DFT results

[HISS] near-interface O vacancy with F incorporated in an amorphous Al2O3/bixbyite In2O3(001) stack, 0.1 Å into the a-Al2O3 from interface 1 (remark: one site in one model; includes a wider rearrangement of the stack; not checked against measurements): energy released on binding a free F atom, with the defect in charge state +1 both before and after = 5.88 eV, BE w.r.t. free F atom (positive = bound, EF at bixbyite In2O3 CB edge) = 5.32 eV
[scalar-relativistic PBE0] Y–Pd pair (neutral atoms, isolated), most stable electronic state found, E = 0 for the dissociated atoms (remark: not checked against measurements): interatomic potential energy U(r) at r = 0.7 Å = 884.2 eV, interatomic potential energy U(r) at r = 0.8 Å = 530.2 eV, interatomic potential energy U(r) at r = 0.9 Å = 315.2 eV, interatomic potential energy U(r) at r = 1 Å = 189.7 eV, interatomic potential energy U(r) at r = 1.1 Å = 116.0 eV, interatomic potential energy U(r) at r = 1.2 Å = 71.50 eV
[r2SCAN+rVV10 on rescaled rev-vdW-DF2 geometries] single Sb-for-Rh substitution 0.8 Å deep in Si-terminated RhSi(011) (MnP prototype), antimony atom shifts off its nominal site on relaxing, crystal axes b < a < c (remark: the same calculation in rev-vdW-DF2 missed its lab check on pure metals; reference state: a whole plane shifted sideways, so it may depend on the slab's size; reference state: metastable, as a structure with a displaced host atom lies lower): energy change on moving the impurity to this site from an equivalent site 3.3 Å below the surface = -2.00 eV
[r2SCAN+rVV10] w-Zn0.67Mg0.33O with 8.33% Al and 4.17% compensating vacancies on the cation sublattice, fully relaxed, single Zn26Mg16Al4O48 SQS (remark: not checked against measurements): ε11^S (static, ⊥ c) = 7.21, static dielectric tensor component ε33 at fixed strain = 8.81